{"formula": "trigonal Hg4SeS3", "sg": "#152", "xc": "HSE06", "computed minimum direct energy gap [eV]": 2.35}
{"formula": "tetragonal MgHf2Ni9", "sg": "#123", "xc": "r²SCAN", "net magnetization [μB per atom]": 0.10}
{"formula": "Ti2AlGe3", "sg": "Amm2", "xc": "r²SCAN+rVV10", "net magnetization [μB per atom]": 0.00}
{"formula": "monoclinic Zn3SeS2(010) slab", "sg": "#9", "xc": "r²SCAN", "r²SCAN adsorption energy E_ads of molecularly adsorbed H2 [eV]": -0.06}
{"formula": "orthorhombic Co5Au3", "sg": "#65", "xc": "r²SCAN", "elongation ratio of the Wulff shape": 1.014, "equilibrium morphology flatness": 1.01, "surface area fraction of the dominant form on the equilibrium crystal shape [%]": 46, "average surface energy γ_avg of the Wulff particle [J m⁻²]": 1.51, "E_form (5 nm NP) [eV per atom]": 0.347, "equilibrium crystal shape (ECS) sphericity Ψ": 0.95}
{"formula": "HfZr7", "sg": "Immm", "case": "(010) surface", "xc": "r²SCAN", "r²SCAN adsorption energy E_ads of molecularly adsorbed H2O [eV]": -0.92}
{"formula": "monoclinic Ba6IrAu", "sg": "#11", "case": "spin-restricted", "xc": "r²SCAN", "formation energy from the elements [eV per atom]": -0.29}
{"formula": "triclinic Cu4In3AlSe8", "sg": "#1", "xc": "a search for surface states (r²SCAN)", "remark": "may differ on a face or cut of like energy", "computed extent of unoccupied surface states into the band gap [eV]": 0.00, "computed energy by which filled surface states extend into the bandgap [eV]": 0.00, "computed total extent of surface states into the band gap [eV]": 0.00}
{"formula": "orthorhombic K2SiN2", "sg": "#72", "xc": "r²SCAN", "shear elastic modulus [GPa]": 21, "Young's modulus of elasticity [GPa]": 55}
{"formula": "tetragonal Al2GeTe", "sg": "#122", "case": "cobalt-for-aluminum substitution", "xc": "the study of a defect (r²SCAN, against HSE06's band edges)", "defect formation energy E_f (EF at midgap, most favorable chemical potentials) [eV]": 2.98}
{"formula": "hexagonal Pb6SiO8", "sg": "#186", "xc": "r²SCAN", "net magnetization [μB per atom]": 0.00}
{"formula": "Na3Sr3Bi2P", "sg": "P-62m", "xc": "r²SCAN+rVV10", "net magnetization [μB per atom]": 0.00}
{"formula": "hexagonal Ta2GeB", "sg": "#194", "xc": "r²SCAN", "mass density [g/cm3]": 12.60, "E_hull (compound itself excluded from the hull) [meV atom⁻¹]": 69, "cohesive energy per atom [eV per atom]": 7.05, "N(EF) [per eV per atom]": 0.43}
{"formula": "Sc2GeO5", "sg": "C2/c", "case": "Ca on Sc's site", "xc": "the study of a defect in HSE06 (with r²SCAN's lattice and size correction)", "donor level below the CBM (HSE06) [eV]": 5.50, "defect acceptor ionization energy EA − EV calculated with HSE06 [eV]": 0.88, "min(ET − EV, EC − ET) for the deepest defect level in HSE06 [eV]": 0.88}
{"formula": "tetragonal Nb3Se2", "sg": "#139", "xc": "r²SCAN+rVV10", "net magnetization [μB per atom]": 0.00}
{"formula": "tetragonal ThPt2", "sg": "#139", "xc": "r²SCAN+rVV10", "mass density [g/cm3]": 16.56, "E_hull (compound itself excluded from the hull) [meV atom⁻¹]": -63, "cohesive energy per atom [eV per atom]": 7.50, "N(EF) [per eV per atom]": 0.29}
{"formula": "orthorhombic NbWB2", "sg": "#38", "xc": "r²SCAN+rVV10", "formation energy from the elements [eV per atom]": -0.65}
{"formula": "orthorhombic Ca6Pd5(001) slab", "sg": "#71", "xc": "r²SCAN", "oxygen adsorption energy calculated with the r²SCAN functional [eV]": -2.21, "energy of adsorption of CO (r²SCAN meta-GGA) [eV]": -1.41, "difference in adsorption energy (O minus CO) at the r2SCAN level [eV]": -0.808}
{"formula": "cubic SrAcIn2", "sg": "#225", "xc": "r²SCAN", "mean atomic volume [Å³ per atom]": 34.1}
{"formula": "Mn3In2Cl8", "sg": "C2/m", "xc": "r²SCAN+U+rVV10", "mass density [g/cm3]": 3.17, "E_hull (compound itself excluded from the hull) [meV atom⁻¹]": 38}
{"formula": "NbRhSn", "sg": "F-43m", "case": "(331) surface", "xc": "r²SCAN+rVV10", "remark": "may be polar", "surface energy σ [J m⁻²]": 2.44}
{"formula": "trigonal CrTi2O6(10-12) slab", "sg": "#162", "xc": "r²SCAN+U+rVV10", "surface energy σ [J m⁻²]": 0.77}
{"formula": "ZrFe6Ge6", "sg": "P6/mmm", "case": "(11-20) surface", "xc": "r²SCAN", "E_vac − EF [eV]": 4.09}
{"formula": "RhTe2", "sg": "Pa-3", "xc": "r²SCAN+rVV10", "mass density [g/cm3]": 8.78, "E_hull (compound itself excluded from the hull) [meV atom⁻¹]": 25, "cohesive energy per atom [eV per atom]": 4.06, "N(EF) [per eV per atom]": 0.65, "experiment": "density 8.89 g/cm³ (pyrite, polycrystal, X-ray density from lattice parameter)"}
{"formula": "tetragonal Zr3SiO8", "sg": "#121", "xc": "HSE06", "computed minimum direct energy gap [eV]": 5.91, "mass density [g/cm3]": 5.59, "E_hull (compound itself excluded from the hull) [meV atom⁻¹]": 55}
{"formula": "monoclinic Ac2HgS4", "sg": "#12", "xc": "r²SCAN", "net magnetization [μB per atom]": 0.00}
{"formula": "orthorhombic Fe3Ir5(221) slab", "sg": "#65", "xc": "r²SCAN", "surface energy σ [J m⁻²]": 2.32}
{"formula": "trigonal Y2MgS3", "sg": "#164", "xc": "r²SCAN", "mass density [g/cm3]": 4.10, "E_hull (compound itself excluded from the hull) [meV atom⁻¹]": 42, "cohesive energy per atom [eV per atom]": 5.16, "N(EF) [per eV per atom]": 0.29}
{"formula": "tetragonal Mg4HgCd11Te16(101) slab", "sg": "#121", "xc": "r²SCAN", "surface energy σ [J m⁻²]": 0.28}
{"formula": "rhombohedral Bi2MgSnO6", "sg": "#146", "xc": "HSE06", "computed bandgap [eV]": 4.20}
{"formula": "orthorhombic Ag3PSe4", "sg": "#31", "xc": "r²SCAN+rVV10", "mass density [g/cm3]": 5.86, "E_hull (compound itself excluded from the hull) [meV atom⁻¹]": 15, "cohesive energy per atom [eV per atom]": 3.12}
{"formula": "Mn2Zn5", "sg": "C2/c", "xc": "r²SCAN", "mean atomic volume [Å³ per atom]": 14.1}